Q: What does DFT (r2SCAN) give for BaSr₃Mg₄Ag₄ (Amm2)?
A: The average volume per atom is 29.2 Å3/atom.

Q: What does DD-RSH-CAM give for La₂Cl₅At (Pm)?
A: The calculated largest gap near EF is 5.174 eV and the calculated gap between the highest occupied and lowest unoccupied levels is 5.174 eV.

Task: estimate the MACE-MPA-0 (machine-learned potential) result for Ba substituting for Sr in SrCa7 (Fm-3m) (1 in 4).
Answer: substitution energy 0.08 eV

Task: estimate the DFT-PBEsol result for the (100) surface of YPt2GaSi (P4/nmm) (8.3 Å film).
Answer: DOS near EF (about ±0.2 eV) 0.479 states/eV per atom

Task: estimate the HISS result for a Si substitutional on Ge (Si_Ge) (3-fold site) in La₃Co₂Ge₄ (C2/m) (site fraction 1/12).
Answer: DOS near EF (about ±0.4 eV) 0.304 states/eV per atom

Q: What does hybrid DFT (HSE06) give for ZrPd₅Ag₂ (100) (I4/mmm) (8.1 Å thick film)?
A: The calculated energy band gap is 0.00 eV.

Task: estimate the optB88-vdW result for Ca₅Ag₄Zn (P4/mmm) (remark: doubtful: it includes the strain energy of another functional's geometry).
Answer: E_f -0.36 eV per atom

Q: What does DFT-PBEsol give for Ac₄O₄BrCl₃ (I4mm)?
A: The polycrystalline shear wave velocity is 2.109 km/s and the ΘD (elastic) is 253.0 K.

Q: What does optB88-vdW give for an Au substitutional on Ir (Au_Ir) (site 1 of 2) in Ti₂MnIr₂NiAl₂ (P4̄m2) (site fraction 1/8)?
A: The DOS near EF (about ±0.4 eV) is 0.439 states/eV per atom.

Task: estimate the DFT (r2SCAN) result for a neutral C vacancy defect (Vac_C) in Ti₄AuC₂As (P6̄m2) (32-site supercell, all Δμ = 0 relative to the elemental phases).
Answer: E_f 2.89 eV

Task: estimate the r2SCAN+D3(BJ)-ATM result for the (001) surface of LiPoO2Br (P21/m) (21.5 Å film).
Answer: calculated energy band gap 2.11 eV

Task: estimate the DFT-PBEsol result for In₅N₂As₂Sb (112̄0) (R3m) (8.0 Å thick film).
Answer: electron affinity χ 4.45 eV

Q: What does HSE03 give for neutral Pt on the Mo site (Pt_Mo) (site 1 of 4) in W₂Mo₇Pt₃ (Pm) (24-atom supercell)?
A: The DOS near EF (about ±0.4 eV) is 0.624 states/eV per atom.

Task: estimate the hybrid DFT (HSE06) result for the (11-20) surface of InSnBr3 (R3c) (4.0 Å film) (remark: doubtful: it includes the strain energy of another functional's geometry).
Answer: surface energy per unit area 0.05 J/m²

Task: estimate the DFT (r2SCAN) result for In substituting for Si (site 1 of 2) in alpha-SrSiO3 (C2/c) (1 in 6).
Answer: M_tot per cell 1 μB and highest spin moment of any atom 0.210 μB

Task: estimate the DFT (r2SCAN) result for BaZnOS (100) (Pca2₁) (12.5 Å thick film).
Answer: electron affinity χ 1.97 eV